Computed values

Formula  Symmetry  Case  Functional  Remark  Result
4H-SiC  -  B-on-C substitution (B_C), 4H polytype, quasi-cubic (k) C site, neutral, 1 unpaired electron, 1e20 defects/cm³, 300 K, relaxation-time approximation  HSE06 (partly with r2SCAN force constants) + T-matrix and Boltzmann transport  the same calculation in r2SCAN missed its lab check; leaves out scattering by the defect's spin or reorientation; rough, as its electronic state depends on the k-points; the force constants are rough  phonon frequency (below which 50% of the heat is carried) 2.7 THz; phonon mean free path (below which 50% of the heat is carried) 1000 nm
diamond cubic Si  Fd-3m  interstitial Al, charge +1, no free-carrier scattering, 1e20 defects/cm³, 300 K, relaxation-time approximation  PBEsol (partly with r2SCAN force constants) + T-matrix and Boltzmann transport  the same calculation in r2SCAN missed its lab check on dopants that give free carriers; from a small supercell, whose images affect the defect strongly  phonon frequency (below which 50% of the heat is carried) 1.6 THz; phonon mean free path (below which 50% of the heat is carried) 1400 nm
zinc-blende GaSb  F-43m  Zn on Ga's site, charge -1, no free-carrier scattering, 1e20 defects/cm³, 300 K, relaxation-time approximation  PBEsol (partly with r2SCAN force constants) + T-matrix and Boltzmann transport  the same calculation in r2SCAN missed its lab check on dopants that give free carriers; the defect's scattering is probably a little low; the host's gap nearly or wholly closes in this functional  phonon frequency (below which 50% of the heat is carried) 1.1 THz; phonon mean free path (below which 50% of the heat is carried) 430 nm
zinc-blende GeSi  -  Nb-on-Ge substitution (Nb_Ge), ordered host, defect charge -1, spin moment 2 μB per defect, carrier scattering of phonons omitted, defect density 1E20/cm³, 300 K, single-mode RTA  r2SCAN + T-matrix and Boltzmann transport  this method missed its lab check on dopants that give free carriers; leaves out scattering by the defect's spin or reorientation; the real, disordered material conducts heat much less well  phonon frequency (below which 50% of the heat is carried) 1.6 THz; phonon mean free path (below which 50% of the heat is carried) 640 nm
zinc-blende AlAs  F-43m, #216  P-on-Al substitution (P_Al), neutral defects, 1 × 10²⁰ cm⁻³, 300 K, RTA  r2SCAN + T-matrix and Boltzmann transport  this method missed its lab check  phonon frequency (below which 50% of the heat is carried) 2.7 THz; phonon mean free path (below which 50% of the heat is carried) 86 nm
α-Al2O3  -  Mn-on-Al substitution (Mn_Al), RTA at 300 K, q = -1, S = 5/2, n_def = 1×10²⁰ cm⁻³, without phonon–carrier scattering  HSE06 (partly with r2SCAN force constants) + T-matrix and Boltzmann transport  the same calculation in r2SCAN missed its lab check on dopants that give free carriers; the defect's scattering is probably a little low; leaves out scattering by the defect's spin or reorientation  phonon frequency (below which 50% of the heat is carried) 4.2 THz; phonon mean free path (below which 50% of the heat is carried) 49 nm
zinc-blende GaAs  F-43m  interstitial Fe, neutral, 2 unpaired electrons, 1e20 defects/cm³, 300 K, relaxation-time approximation  PBEsol (partly with r2SCAN force constants) + T-matrix and Boltzmann transport  the same calculation in r2SCAN missed its lab check; leaves out scattering by the defect's spin or reorientation  phonon frequency (below which 50% of the heat is carried) 1.3 THz; phonon mean free path (below which 50% of the heat is carried) 200 nm
cubic InAs  F-43m, #216  As vacancy, charge state +1, free-carrier scattering neglected, defect concentration 1 × 10²⁰ cm⁻³, T = 300 K, RTA  r2SCAN + T-matrix and Boltzmann transport  this method missed its lab check on dopants that give free carriers; the defect's scattering is probably a little low; the host's gap nearly or wholly closes in this functional; a lower structure may have been missed; this charge state may not be the stable one  phonon frequency (below which 50% of the heat is carried) 0.71 THz; phonon mean free path (below which 50% of the heat is carried) 310 nm
cubic In2O3  -  Sb-on-In substitution (Sb_In), In site with S6 symmetry, charge state +2, free-carrier scattering neglected, defect concentration 1 × 10²⁰ cm⁻³, at 300 K, within the RTA  HSE06 (partly with r2SCAN force constants) + T-matrix and Boltzmann transport  the same calculation in r2SCAN missed its lab check on dopants that give free carriers; the defect's scattering is probably a little low  phonon frequency (below which 50% of the heat is carried) 1.5 THz; phonon mean free path (below which 50% of the heat is carried) 130 nm
diamond-cubic Ge  -  Ru at a substitutional site (Ru_Ge), neutral defects, 1 × 10²⁰ cm⁻³, 300 K, RTA  HSE06 (partly with r2SCAN force constants) + T-matrix and Boltzmann transport  the same calculation in r2SCAN missed its lab check; from a small supercell, whose images affect the defect strongly  phonon frequency (below which 50% of the heat is carried) 1.2 THz; phonon mean free path (below which 50% of the heat is carried) 750 nm
rutile GeO2  -  Sb-on-Ge substitution (Sb_Ge), charge state +1, free-carrier scattering neglected, defect concentration 1 × 10²⁰ cm⁻³, T = 300 K, RTA  HSE06 (partly with r2SCAN force constants) + T-matrix and Boltzmann transport  the same calculation in r2SCAN missed its lab check on dopants that give free carriers; the defect's scattering is probably a little low  phonon frequency (below which 50% of the heat is carried) 3.9 THz; phonon mean free path (below which 50% of the heat is carried) 70 nm
cubic BAs  F-43m, No. 216  copper-on-boron substitution, q = -2, defect density 1×10²⁰ cm⁻³, RTA at 300 K, without phonon-carrier scattering  r2SCAN + T-matrix and Boltzmann transport  this method missed its lab check on dopants that give free carriers  phonon frequency (below which 50% of the heat is carried) 3.1 THz; phonon mean free path (below which 50% of the heat is carried) 200 nm
zinc-blende GaP  F-43m, #216  O interstitial (O_i), neutral defects, 1 × 10²⁰ cm⁻³, 300 K, RTA  PBEsol (partly with r2SCAN force constants) + T-matrix and Boltzmann transport  the same calculation in r2SCAN missed its lab check; rough, as an atom is too loosely held to be harmonic  phonon frequency (below which 50% of the heat is carried) 1.6 THz; phonon mean free path (below which 50% of the heat is carried) 570 nm
α-Ga2O3  R-3c  Sn on Ga's site, charge +1, no free-carrier scattering, 1e20 defects/cm³, 300 K, relaxation-time approximation  HSE06 (partly with r2SCAN force constants) + T-matrix and Boltzmann transport  the same calculation in r2SCAN missed its lab check on dopants that give free carriers; the defect's scattering is probably a little low  phonon frequency (below which 50% of the heat is carried) 2.6 THz; phonon mean free path (below which 50% of the heat is carried) 59 nm
GaInZnO4  R3m, #160  Nb-on-Ga substitution (Nb_Ga), ordered model, q = +2, n_def = 1×10²⁰ cm⁻³, T = 300 K, BTE-RTA without phonon-carrier scattering  PBEsol (partly with r2SCAN force constants) + T-matrix and Boltzmann transport  the same calculation in r2SCAN missed its lab check on dopants that give free carriers; the defect's scattering is probably a little low; the real, disordered material conducts heat much less well  phonon frequency (below which 50% of the heat is carried) 1.5 THz; phonon mean free path (below which 50% of the heat is carried) 220 nm
C  Fd-3m  300 K, relaxation-time approximation  HSE06 (partly with r2SCAN force constants) + Boltzmann transport (3- and 4-phonon and isotope scattering)  -  phonon frequency (below which 10% of the heat is carried) 3.1 THz; phonon frequency (below which 50% of the heat is carried) 13 THz; phonon frequency (below which 90% of the heat is carried) 24 THz